Simulation summary

| Crystal | Space group | Case | Method | Remark | Result |
|---|---|---|---|---|---|
| α-AlF3 | R-3c | Sb on Al's site | DD-RSH-CAM | - | distance from the Sb atom to its nearest neighbour, F (charge -3) 2.01 Å; displacement of the Sb atom from the lattice site (charge -3) 1.28 Å; distance from the Sb atom to its nearest neighbour, F (charge -4) 2.00 Å; displacement of the Sb atom from the lattice site (charge -4) 1.30 Å |
| fluorite calcium difluoride | - | Sb_Ca | r2SCAN | this charge state isn't settled | distance from the Sb atom to its nearest neighbour, F (charge +3) 1.98 Å; displacement of the Sb atom from the lattice site (charge +3) 0.03 Å; distance from the Sb atom to its nearest neighbour, F (charge +1) 2.29 Å; displacement of the Sb atom from the lattice site (charge +1) 0.01 Å; distance from the Sb atom to its nearest neighbour, F (charge -1) 2.10 Å; displacement of the Sb atom from the lattice site (charge -1) 0.65 Å |